First-principles data

PBEsol with spin–orbit coupling gives TiPt8 (I4/mmm) a TCR at room temperature of 0.35 % per K, a resistivity ρ at T = 77 K of 3.1 uOhm cm, a 8 nm wire resistivity at room temperature along the best of three axes of 24 uOhm cm, a current-weighted average electron MFP ⟨ℓ⟩ at room temperature of 6.0 nm, a transport relaxation time τtr (Drude model, 300 K) of 13 fs and an electronic part of the thermal conductivity at room temperature derived from the electrical resistivity via the W–F law of 43 W/m-K.
PBEsol with spin–orbit coupling predicts that CaRhSn2 (Cmcm) has a TCR at room temperature of 0.35 % per K, a resistivity ρ at T = 77 K of 3.7 uOhm cm, a 8 nm wire resistivity at room temperature along the best of three axes of 30 uOhm cm, a current-weighted average electron MFP ⟨ℓ⟩ at room temperature of 9.9 nm, a transport relaxation time τtr (Drude model, 300 K) of 15 fs and an electronic part of the thermal conductivity at room temperature derived from the electrical resistivity via the W–F law of 36 W/m-K.
r²SCAN predicts that LaScNi2Si2 (P-3m1) has a TCR at room temperature of 0.36 % per K, a resistivity ρ at T = 77 K of 5.1 uOhm cm, a 8 nm wire resistivity at room temperature along the best of three axes of 45 uOhm cm, a current-weighted average electron MFP ⟨ℓ⟩ at room temperature of 6.0 nm, a transport relaxation time τtr (Drude model, 300 K) of 10 fs and an electronic part of the thermal conductivity at room temperature derived from the electrical resistivity via the W–F law of 23 W/m-K.
PBEsol with spin–orbit coupling gives La6Sn3O2 (I4/mmm) a TCR at room temperature of 0.36 % per K, a resistivity ρ at T = 77 K of 14 uOhm cm, a 8 nm wire resistivity at room temperature along the best of three axes of 79 uOhm cm, a current-weighted average electron MFP ⟨ℓ⟩ at room temperature of 5.3 nm, a transport relaxation time τtr (Drude model, 300 K) of 14 fs and an electronic part of the thermal conductivity at room temperature derived from the electrical resistivity via the W–F law of 9.4 W/m-K.
PBEsol with spin–orbit coupling predicts that HfRh3Zn2 (P-3m1) has a TCR at room temperature of 0.36 % per K, a resistivity ρ at T = 77 K of 1.8 uOhm cm, a 8 nm wire resistivity at room temperature along the best of three axes of 29 uOhm cm, a current-weighted average electron MFP ⟨ℓ⟩ at room temperature of 18 nm, a transport relaxation time τtr (Drude model, 300 K) of 30 fs and an electronic part of the thermal conductivity at room temperature derived from the electrical resistivity via the W–F law of 66 W/m-K.
r²SCAN predicts that Mg5In2 (Ibam) has a TCR at room temperature of 0.36 % per K, a resistivity ρ at T = 77 K of 2.8 uOhm cm, a 8 nm wire resistivity at room temperature along the best of three axes of 31 uOhm cm, a current-weighted average electron MFP ⟨ℓ⟩ at room temperature of 11 nm, a transport relaxation time τtr (Drude model, 300 K) of 11 fs and an electronic part of the thermal conductivity at room temperature derived from the electrical resistivity via the W–F law of 47 W/m-K.
r²SCAN predicts that CaNiCu (Imma) has a TCR at room temperature of 0.36 % per K, a resistivity ρ at T = 77 K of 2.5 uOhm cm, a 8 nm wire resistivity at room temperature along the best of three axes of 34 uOhm cm, a current-weighted average electron MFP ⟨ℓ⟩ at room temperature of 14 nm, a transport relaxation time τtr (Drude model, 300 K) of 25 fs and an electronic part of the thermal conductivity at room temperature derived from the electrical resistivity via the W–F law of 49 W/m-K.
r²SCAN predicts that Ca6RhAg2 (P-62m) has a TCR at room temperature of 0.35 % per K, a resistivity ρ at T = 77 K of 5.2 uOhm cm, a 8 nm wire resistivity at room temperature along the best of three axes of 47 uOhm cm, a current-weighted average electron MFP ⟨ℓ⟩ at room temperature of 14 nm, a transport relaxation time τtr (Drude model, 300 K) of 28 fs and an electronic part of the thermal conductivity at room temperature derived from the electrical resistivity via the W–F law of 29 W/m-K.
r²SCAN predicts that PrMg3 (Fm-3m) has a TCR at room temperature of 0.36 % per K, a resistivity ρ at T = 77 K of 3.7 uOhm cm, a 8 nm wire resistivity at room temperature along the best of three axes of 38 uOhm cm, a current-weighted average electron MFP ⟨ℓ⟩ at room temperature of 8.6 nm, a transport relaxation time τtr (Drude model, 300 K) of 13 fs and an electronic part of the thermal conductivity at room temperature derived from the electrical resistivity via the W–F law of 36 W/m-K.
r²SCAN gives VW4Si10 (I4/mmm) a TCR at room temperature of 0.42 % per K, a resistivity ρ at T = 77 K of 1.7 uOhm cm, a 8 nm wire resistivity at room temperature along the best of three axes of 44 uOhm cm, a current-weighted average electron MFP ⟨ℓ⟩ at room temperature of 22 nm, a transport relaxation time τtr (Drude model, 300 K) of 30 fs and an electronic part of the thermal conductivity at room temperature derived from the electrical resistivity via the W–F law of 34 W/m-K.
PBEsol with spin–orbit coupling gives NiCuAuZn (Pmmm) a TCR at room temperature of 0.36 % per K, a resistivity ρ at T = 77 K of 1.1 uOhm cm, a 8 nm wire resistivity at room temperature along the best of three axes of 18 uOhm cm, a current-weighted average electron MFP ⟨ℓ⟩ at room temperature of 25 nm, a transport relaxation time τtr (Drude model, 300 K) of 32 fs and an electronic part of the thermal conductivity at room temperature derived from the electrical resistivity via the W–F law of 120 W/m-K.
r²SCAN gives La2MgGa7 (P-4m2) a TCR at room temperature of 0.35 % per K, a resistivity ρ at T = 77 K of 9.1 uOhm cm, a 8 nm wire resistivity at room temperature along the best of three axes of 60 uOhm cm, a current-weighted average electron MFP ⟨ℓ⟩ at room temperature of 3.9 nm, a transport relaxation time τtr (Drude model, 300 K) of 5.7 fs and an electronic part of the thermal conductivity at room temperature derived from the electrical resistivity via the W–F law of 16 W/m-K.
PBEsol with spin–orbit coupling predicts that Ca2Pt4P3 (I-4m2) (remark: Its bands change steeply within kT of the Fermi level, as in a semimetal, so the values depend strongly on where the functional puts the bands' edges) has a TCR at room temperature of 0.34 % per K, a resistivity ρ at T = 77 K of 95 uOhm cm, a 8 nm wire resistivity at room temperature along the best of three axes of 340 uOhm cm, a current-weighted average electron MFP ⟨ℓ⟩ at room temperature of 1.3 nm, a transport relaxation time τtr (Drude model, 300 K) of 1.8 fs and an electronic part of the thermal conductivity at room temperature derived from the electrical resistivity via the W–F law of 1.8 W/m-K.
r²SCAN predicts that BaGa4 (I4/mmm) has a TCR at room temperature of 0.35 % per K, a resistivity ρ at T = 77 K of 4.0 uOhm cm, a 8 nm wire resistivity at room temperature along the best of three axes of 41 uOhm cm, a current-weighted average electron MFP ⟨ℓ⟩ at room temperature of 10 nm, a transport relaxation time τtr (Drude model, 300 K) of 10 fs and an electronic part of the thermal conductivity at room temperature derived from the electrical resistivity via the W–F law of 34 W/m-K.
r²SCAN predicts that Zr6CuBi2 (P-62m) has a TCR at room temperature of 0.36 % per K, a resistivity ρ at T = 77 K of 10 uOhm cm, a 8 nm wire resistivity at room temperature along the best of three axes of 33 uOhm cm, a current-weighted average electron MFP ⟨ℓ⟩ at room temperature of 3.5 nm, a transport relaxation time τtr (Drude model, 300 K) of 10 fs and an electronic part of the thermal conductivity at room temperature derived from the electrical resistivity via the W–F law of 12 W/m-K.
r²SCAN predicts that YAlSi (Cmcm) has a TCR at room temperature of 0.39 % per K, a resistivity ρ at T = 77 K of 1.6 uOhm cm, a 8 nm wire resistivity at room temperature along the best of three axes of 26 uOhm cm, a current-weighted average electron MFP ⟨ℓ⟩ at room temperature of 14 nm, a transport relaxation time τtr (Drude model, 300 K) of 17 fs and an electronic part of the thermal conductivity at room temperature derived from the electrical resistivity via the W–F law of 47 W/m-K.
r²SCAN predicts that hexagonal Pd2Ge has a TCR at room temperature of 0.35 % per K, a resistivity ρ at T = 77 K of 3.5 uOhm cm, a 8 nm wire resistivity at room temperature along the best of three axes of 30 uOhm cm, a current-weighted average electron MFP ⟨ℓ⟩ at room temperature of 11 nm, a transport relaxation time τtr (Drude model, 300 K) of 12 fs and an electronic part of the thermal conductivity at room temperature derived from the electrical resistivity via the W–F law of 44 W/m-K.
PBEsol with spin–orbit coupling predicts that Sc3NiPt2In3 (P-62m) has a TCR at room temperature of 0.35 % per K, a resistivity ρ at T = 77 K of 8.3 uOhm cm, a 8 nm wire resistivity at room temperature along the best of three axes of 29 uOhm cm, a current-weighted average electron MFP ⟨ℓ⟩ at room temperature of 4.1 nm, a transport relaxation time τtr (Drude model, 300 K) of 8.4 fs and an electronic part of the thermal conductivity at room temperature derived from the electrical resistivity via the W–F law of 16 W/m-K.
r²SCAN predicts that ScPtGe (Pnma) has a TCR at room temperature of 0.36 % per K, a resistivity ρ at T = 77 K of 5.7 uOhm cm, a 8 nm wire resistivity at room temperature along the best of three axes of 34 uOhm cm, a current-weighted average electron MFP ⟨ℓ⟩ at room temperature of 6.4 nm, a transport relaxation time τtr (Drude model, 300 K) of 9.4 fs and an electronic part of the thermal conductivity at room temperature derived from the electrical resistivity via the W–F law of 23 W/m-K.
r²SCAN gives Nb4InAlC2 (P-6m2) a TCR at room temperature of 0.41 % per K, a resistivity ρ at T = 77 K of 2.5 uOhm cm, a 8 nm wire resistivity at room temperature along the best of three axes of 27 uOhm cm, a current-weighted average electron MFP ⟨ℓ⟩ at room temperature of 6.6 nm, a transport relaxation time τtr (Drude model, 300 K) of 11 fs and an electronic part of the thermal conductivity at room temperature derived from the electrical resistivity via the W–F law of 31 W/m-K.
r²SCAN gives 1H-CaAlSi a TCR at room temperature of 0.35 % per K, a resistivity ρ at T = 77 K of 9.2 uOhm cm, a 8 nm wire resistivity at room temperature along the best of three axes of 51 uOhm cm, a current-weighted average electron MFP ⟨ℓ⟩ at room temperature of 4.4 nm, a transport relaxation time τtr (Drude model, 300 K) of 5.6 fs and an electronic part of the thermal conductivity at room temperature derived from the electrical resistivity via the W–F law of 16 W/m-K.
GGA-PBEsol gives NbSe3 (P21/m) a TCR at room temperature of 0.35 % per K, a resistivity ρ at T = 77 K of 46 uOhm cm, a 8 nm wire resistivity at room temperature along the best of three axes of 140 uOhm cm, a current-weighted average electron MFP ⟨ℓ⟩ at room temperature of 2.9 nm, a transport relaxation time τtr (Drude model, 300 K) of 6.4 fs and an electronic part of the thermal conductivity at room temperature derived from the electrical resistivity via the W–F law of 2.9 W/m-K.
PBEsol with spin–orbit coupling gives LaNiZnSn2 (P4/nmm) a TCR at room temperature of 0.35 % per K, a resistivity ρ at T = 77 K of 4.2 uOhm cm, a 8 nm wire resistivity at room temperature along the best of three axes of 35 uOhm cm, a current-weighted average electron MFP ⟨ℓ⟩ at room temperature of 9.8 nm, a transport relaxation time τtr (Drude model, 300 K) of 14 fs and an electronic part of the thermal conductivity at room temperature derived from the electrical resistivity via the W–F law of 34 W/m-K.
r²SCAN gives V2C (P-3m1) a TCR at room temperature of 0.44 % per K, a resistivity ρ at T = 77 K of 1.9 uOhm cm, a 8 nm wire resistivity at room temperature along the best of three axes of 48 uOhm cm, a current-weighted average electron MFP ⟨ℓ⟩ at room temperature of 11 nm, a transport relaxation time τtr (Drude model, 300 K) of 27 fs and an electronic part of the thermal conductivity at room temperature derived from the electrical resistivity via the W–F law of 30 W/m-K.